At the HSE06 ΔSCF on r2SCAN+rVV10 geometries level, a surface Al atom (bonded to 4 O, and to C of the adsorbate; 1.6 Å below the adsorbate-free surface's top heavy atom) beside intact adsorbed MgCp2 on OH-terminated amorphous Al2O3 (7.2 OH nm⁻²) (surface coverage 0.90 nm⁻²) (remark: its lab check passed, but had no case like this; one small patch, and a learned potential made the glass; the surface is metastable, as it has a lower form; partly dissociated, with a bond stretched by over 18%; its calibration, in a metal, may not carry over; a bond of the surface opens) shows a core-level Al 2p3/2 binding energy (from the vacuum level of the adsorbate-free surface, calibrated to one measured line) of 79.27 eV.